DFT results

According to HSE12, NbRuIr2 (P4/mmm) has a density of states within about 0.2 eV of the Fermi energy of 0.325 states/eV per atom and a Fermi-surface average of vF of 8.711 10⁵ m/s.
According to DFT-PBEsol, Er2CuO4 (I4/mmm) has a density of states within about 0.2 eV of the Fermi energy of 0.698 states/eV per atom, a spin polarization near EF of -86.65 % and a largest atomic spin magnetic moment of 2.851 μB.
According to optB88-vdW, Ti2VSe6 (C2/m) (cell parameters taken from Mo2VSe6) (remark: doubtful: a missing or small moment may come from starting with too little spin, or none) has a density of states within about 0.2 eV of the Fermi energy of 0.618 states/eV per atom.
According to BLYP, MgVRh2 (Fm-3m) has a density of states within about 0.2 eV of the Fermi energy of 1.214 states/eV per atom, a Fermi-surface average of vF of 1.731 10⁵ m/s, a spin polarization near EF of 69.42 % and a largest atomic spin magnetic moment of 0.817 μB.
At the DFT (LDA) level, Ir2NiCuAl6 (Amm2) shows a density of states within about 0.2 eV of the Fermi energy of 0.341 states/eV per atom.
At the DFT-PBEsol level, Ba4CoAu (C2/m) (cell parameters taken from Ba4PtAu) (remark: doubtful: the average over energy may be far from the value at the Fermi level itself, and can even change the other way) shows a density of states within about 0.2 eV of the Fermi energy of 0.728 states/eV per atom.
According to MS-PBEl, SnTiS2Se2 (P-1) has a density of states within about 0.2 eV of the Fermi energy of 0.213 states/eV per atom.
According to DFT-HSE06, Nb2Mo5 (I4/mmm) (-0.8% uniaxial strain along [110]) has a density of states within about 0.2 eV of the Fermi energy of 0.398 states/eV per atom.
At the DFT-r2SCAN level, Pt4AgPdPb2 (C2/m) (on the lattice of Pt4AgPdGe2) shows a density of states within about 0.2 eV of the Fermi energy of 0.301 states/eV per atom.
At the BEEF-vdW level, Sc2AsTe (R-3m) (+1% axial strain in the [11-20] direction) shows a density of states within about 0.2 eV of the Fermi energy of 0.519 states/eV per atom, a Fermi-surface average of vF of 4.167 10⁵ m/s, a strain-induced change in total energy of 0.729 meV atom⁻¹ and a uniaxial stress (tension positive) of 0.983 GPa.
At the DFT-r2SCAN level, Mo3W3Si2 (R32) (+1% biaxial strain in the (0001) plane) shows a density of states within about 0.2 eV of the Fermi energy of 0.440 states/eV per atom, a strain-induced change in total energy of 4.222 meV atom⁻¹ and a ⟨σ∥⟩ (tension positive) of 4.594 GPa.
According to SCAN+rVV10, Ta2NbGa2 (P4/mbm) has a density of states within about 0.2 eV of the Fermi energy of 0.337 states/eV per atom.
According to HISS+SOC, Nb2GaC MAX phase (P63/mmc) has a density of states within about 0.2 eV of the Fermi energy of 0.330 states/eV per atom.
At the PBEsol+U level, LaLi2Au3 (P4/mmm) shows a density of states within about 0.2 eV of the Fermi energy of 0.524 states/eV per atom.
According to DFT (LDA), BiSbP2Te6 (Cm) (-4.5% biaxial strain in the (100) plane, other dimensions held) has a density of states within about 0.2 eV of the Fermi energy of 0.075 states/eV per atom.
According to DFT-HSE06, Ta4AlSn (I422) (cell parameters taken from Ta4AlGe) has a density of states within about 0.2 eV of the Fermi energy of 0.449 states/eV per atom.